DFT results

r²SCAN run on cubic zinc(II) selenide, phosphorus substituting for selenium (P_Se), in the q = -1 charge state finished: displacement of P from the lattice site = 0.00 Å
LAK on r²SCAN geometries run on AlP (F-43m) with Si on 6.25% of the Al sites (1.5×10²¹ cm⁻³), periodic array of neutral dopants, at the undoped r2SCAN lattice, no spin-orbit coupling (remark: not checked against measurements) finished: band velocity relative to the undoped band's (corrected for the array's band folding, at the Fermi surface) = 0.92, spectral weight kept by the unfolded band (at the Fermi surface) = 90 %, share of the band on Si (at the Fermi surface) = 10 %, share of the band on the replaced atom before doping (at the Fermi surface) = 3.6 %
optB88-vdW//rev-vdW-DF2 run on Al(hfac)(CH3) adsorbed on Al/Cu-terminated θ-CuAl2(101), hfac: hexafluoroacetylacetonate (remark: the same calculation in rev-vdW-DF2 missed its lab check) finished: formation energy (against Al(s), CH4(g), H2O(g), HF(g) and H2(g)) = 6.13 eV
r²SCAN run on rock salt AlN with Fe on 16.7% of the cation sites, stress-free, one quasi-random Al40Fe8N48 cell (remark: the same calculation in r2SCAN+rVV10 missed its lab check; an electronic state is unsure; a structure wasn't relaxed in its final electronic state; a structure has almost no gap, so the k-mesh may be too coarse) finished: energy relative to the wurtzite phase = 336.4 meV per formula unit
PBEsol ΔSCF on r²SCAN geometries run on zincblende gallium(III) phosphide (F-43m), vacancy–magnesium defect pair (V_P–Mg_Ga), charge +2, atom: Mg with 3 P at 2.41 Å, part of the defect (remark: such values missed their lab check, which had only other elements; one k-point can split like atoms by about 0.3 eV; the frozen core may make Mg's shifts 10 to 20% too large) finished: core-level Mg 2p binding-energy shift (relative to Mg on Ga's site at charge -1) = 1.60 eV
PBEsol on HSE06 geometries run on α-quartz germanium oxide, silicon–aluminum defect pair (Si_Ge–Al_Ge), charge +1, spin 1, about C1 symmetry, nucleus: O with 1 Al at 1.84 Å and 1 Ge at 1.86 Å, with the most spin finished: isotropic ¹⁷O hyperfine coupling a = -9.95 MHz, axial ¹⁷O hyperfine coupling b (A∥ = a + 2b) = -42.1 MHz, quadrupole coupling eQVzz/h of ¹⁷O = -7.08 MHz, net spin on the atom (in its Voronoi cell) = 0.579 electrons
ωB97X-D3(BJ) run on abstraction reaction NH2 + Sb(N(CH3)2)3 → Sb(CH3NCH2)(N(CH3)2)2 + NH3 (gas phase) finished: Hirshfeld charge on the Sb in the first product = 0.47 e, N-H distance (new bond in the second product) = 1.01 Å, N-H Mayer bond order (new bond in the second product) = 1.00, Hirshfeld charge on the N in the second product = -0.33 e
DD-r²SCAN run on 4H-carborundum (P6_3mc), scandium–carbon defect pair (Sc_Si–C_Si), minimum-energy configuration at every charge state (remark: not checked against measurements) finished: relaxation volume (charge +1, Fermi level at the valence band top) = -0.2 Å³, relaxation volume (charge +1, Fermi level at the conduction band bottom) = 0.3 Å³, slope of the formation energy with tensile biaxial strain in the (001) plane (charge +1, Fermi level at the valence band top) = -72 meV/%, slope of the formation energy with tensile strain under uniaxial stress along [100] (charge +1, Fermi level at the valence band top, minimum over orientations) = -53 meV/%, slope of the formation energy with tensile strain under uniaxial stress along [100] (charge +1, Fermi level at the valence band top, maximum over orientations) = 12 meV/%
HSE06 run on quartz (silicon dioxide) (P3_221), vacancy–magnesium defect pair (V_O–Mg_Si), spin-polarized, total moment 0 μB at charge state 0 and 1 μB at charge state -1, not the lowest-energy structure but a metastable one at charge state 0 (remark: it has rearranged away from the named sites; such energies were too low in their lab check) finished: vertical emission energy if radiative (electron capture at charge 0) = 0.69 eV, vertical photoionization energy (electron release from charge -1) = 5.97 eV, vertical emission energy if radiative (hole capture at charge -1) = 1.85 eV, vertical photoionization energy (hole release from charge 0) = 7.13 eV
r²SCAN + harmonic transition-state theory run on VSi2 (P6222), N migration by the interstitial mechanism, in the fastest direction, within the (001) plane, under 1 bar of N2, as if the solution stayed dilute and no compound formed (remark: not checked against measurements) finished: log10 of the permeability in atoms/(m s) (100 °C) = -17.1, log10 of the permeability in atoms/(m s) (400 °C) = -1.7, log10 of the permeability in atoms/(m s) (800 °C) = 5.5
HISS run on a regular O atom (as a self-trapping site) near the interface of amorphous HfO2 on amorphous SiO2, 4.6 Å into the amorphous HfO2 from interface 2, at a site bonded to 2 Hf (remark: one site in one model; a metastable level in HSE06; the defect moves or rebonds away from this site; not converged with the cell's size; the same calculation in HSE06 missed its lab check) finished: transition level above valence band of amorphous HfO2 (+3/+2) = 1.36 eV, transition level above valence band of amorphous HfO2 (+2/+1) = 1.68 eV
RPBE run on non-defective Ga–O bond near the interface of amorphous SiO2 on the β-Ga2O3(-201) surface, 0.0 Å into the β-Ga2O3 from interface 1, total charge 0, reaction: Ga-O + NH3 → Ga-NH2 + H-O (remark: one path at one site in one model; not checked against measurements) finished: forward barrier = 0.67 eV, reverse barrier = 0.65 eV, reaction energy (final less initial state) = 0.02 eV
r²SCAN + T-matrix and Boltzmann transport run on rhombohedral ZnInGaO4 (IGZO) (R3m), scandium substituting for gallium (Sc_Ga), ordered cell, neutral defect density 1e20 cm⁻³ (remark: this method missed its lab check; the real, disordered material conducts heat much less well) finished: mean phonon-defect scattering rate from the force-constant change alone (1.5 THz) = 0.14 ns⁻¹, mean phonon-defect scattering rate from the force-constant change alone (2 THz) = 0.63 ns⁻¹
harmonic transition-state theory on RPBE//rev-vdW-DF2 run on the reaction Rh(cod)(Cp)* → Rh(cyclo[CCH2CH2CHCHCH2CH2CH])(Cp)* + H* on Rh(100), cod: 1,5-cyclooctadiene (remark: an adsorbate's ring lies on the surface, and has nearly left its metal; only an estimate, as no saddle converged) finished: log10 of the backward rate constant in s⁻¹ (300 °C, per site at unit coverages) = -2.0
PBE0-D3(BJ)/SMD//B3LYP-D4 run on H3PO4-facilitated water attack on cluster-modeled SiO2 (Si(OH)3-OSi(OH)F2) with Si-O bond rupture in an aqueous medium, associative attack at 1 molar etchant, with 3 more water molecules included explicitly (remark: this method missed its lab check; the change with temperature is unreliable) finished: log10 of the Eyring rate per bond in s⁻¹ (80 °C, 1 mol/L of etchant) = 1.9, log10 of the Eyring rate per bond in s⁻¹ (160 °C, 1 mol/L of etchant) = 1.7
RPBE//r²SCAN+rVV10 run on Cl-saturated Ge(111) (one Cl bonded to each top Ge atom) after 3.2 Cl per nm² has been adsorbed, reaction Cl(g) → Cl(surface), 1.25 nm² slab cell (remark: r2SCAN+rVV10 missed its lab check on metals; a rebuilt layer, which a real surface needn't reach) finished: mean reaction energy (from zero up to this coverage) = -1.86 eV